Calculated properties

Crystal; Symmetry; Case; Functional; Remark; Result
HfIrCuAl; F-43m; Zr_Hf, 1 out of 8; DFT-PBEsol; -; density of states within about 0.4 eV of the Fermi level 0.560 states/eV per atom
NdAlSi2; P-3m1; -; DFT-HSE06; -; theoretical band gap 0.00 eV
Sr2Pt2Sn; C2/c; -; mBEEF; doubtful: it includes the strain energy of another functional's geometry; formation energy -0.94 eV/atom
Fe3CoPdNi3; Pmm2; -; DFT-r2SCAN; -; net magnetic moment 1.64 μB/atom
NbSn5; Pmma; vanadium incorporated on the niobium sublattice, 1 out of 4; DFT-HSE06; -; substitution energy 0.64 eV
CoPt5 (10-10); P-62m; film thickness 4.1 Å; WC; -; work function 5.19 eV
NaReF6; Fm-3m; Mo_Re, 1 out of 4; DFT-r2SCAN; doubtful: the run may have ended in a false, metastable or unconverged electronic or spin state; "density of states within about 0.4 eV of the Fermi level 0.492 states/eV per atom; spin polarisation near the Fermi level 99.73 %; largest spin moment on one atom 1.175 μB"
La2Cu2O5; Pbam; -; rev-vdW-DF2; -; theoretical band gap 0.00 eV
MgInVCl6; P312; -; DFT-r2SCAN; doubtful: the result may have an error that comes from the set-up or the analysis; largest spin moment on one atom 2.027 μB
V4Cr3 (010); Cm; film thickness 4.3 Å; r²SCAN+rVV10; -; density of states within about 0.2 eV of the Fermi level 1.139 states/eV per atom
FeCoPd2 (100); I4/mmm; film thickness 3.7 Å; PBEsol+SOC; -; "density of states within about 0.2 eV of the Fermi level 1.079 states/eV per atom; largest spin moment on one atom 3.123 μB; largest orbital moment on one atom, in size 0.076 μB"
Sc3Rh; Pnma; (010) surface, 8.4 Å film; DFT-r2SCAN; -; surface energy 1.35 J/m2
CeFe4As12; Im-3; neutral N_i, supercell of 34 atoms; optB86b-vdW; -; "net spin moment of the cell 0.922 μB; largest spin moment on one atom 0.168 μB"
Sr4IrAu; P4/mmm; -; PET-OMat-S (machine-learned potential); -; formation energy -0.36 eV/atom
In2AlAs3; P63mc; (10-10) surface, 10.9 Å film; DFT (LDA); doubtful: it includes the strain energy of another functional's geometry; surface energy 0.60 J/m2
Ti3WCo2 (101); P4/mmm; film thickness 11.5 Å; vdW-DF3-opt1; -; work function 4.30 eV